When a tellurium-site vacancy next to hydrogen in an interstitial position (V_Te–H_i) in zinc-blende CdTe (charge +1, atom: Cd with 1 H at 1.95 Å and 3 Te at 2.84 to 2.96 Å, 1.9 Å from the defect) is calculated with r2SCAN ΔSCF (remark: such values missed their lab check, which had only other elements), the core-level Cd 3d binding-energy shift (relative to the perfect crystal) is 0.40 eV, the initial-state part of the Cd 3d shift (relative to the perfect crystal) is 0.37 eV and the final-state (screening) part of the Cd 3d shift (relative to the perfect crystal) is 0.03 eV.